[PBEsol] cubic TiV15 (space group Pm-3m), on the lattice of TiNb15 (remark: doubtful): density of states within about 0.4 eV of the Fermi energy = 1.950 states/eV per atom, spin polarization near the Fermi level = 0.45 %, largest local magnetic moment (spin contribution) = 1.341 μ_B
[HSE06] Sc2TiO (space group P63/mmc), +2% biaxial strain in the (0001) plane: density of states within about 0.2 eV of the Fermi energy = 0.556 states/eV per atom